DFT results

[HISS] a regular Hf atom (as a self-trapping site) near the interface of La-doped HfO2/SiO2 on Si(001), 3.9 Å into the amorphous HfO2 from interface 2, the first interface of SiO2 with HfO2, at a site bonded to 5 O, Fermi level at the VBM of Si (remark: one site in one model; not checked against measurements): E_form in charge state q = 0, referenced to the as-built neutral configuration = 0.00 eV